Calculated properties

optB88-vdW//rev-vdW-DF2 gives OH* on Rh(111) at an EtCp precoverage of 1.9 nm⁻² (supercell area of 1.57 nm²) (remark: the same calculation in rev-vdW-DF2 missed its lab check on clean surfaces) an E<sub>form</sub> using H<sub>2</sub>O gas and H<sub>2</sub> gas as references of -0.09 eV.
rev-vdW-DF2 predicts that CH<sub>3</sub>C(CH)(O)O* on Ir(100) (remark: this method missed its lab check) has a formation energy referenced to gas-phase CH<sub>4</sub>, H<sub>2</sub>O and H<sub>2</sub> of 2.82 eV.